Calculations on thermal ALD of CuAl2 on Al-terminated θ-CuAl2(001) from Cu(P(CH3)3)(acac), then AlH(CH3)2 (doses: 10 Pa for 2 s then 100 Pa for 10 s, with 5 s purges, acac: acetylacetonate) with a mean-field microkinetic model on rev-vdW-DF2 (worse than guessing on published processes) (remark: this model missed its lab check; the precursor already loosens a ligand as it lands; the model has no sink for the precursor's carbon, so any that stays limits growth; saturation is unsure, as dense layers rebuild the surface; the cycles deposit an excess of the co-reactant's metal, with solid Al2O3 favoured; the co-reactant alone keeps depositing its own metal; not yet steady) yield a net number of Al atoms deposited per unit area per cycle at 100 °C of 18 atoms/nm² and a net number of Cu atoms deposited per unit area per cycle at 100 °C of 0.080 atoms/nm².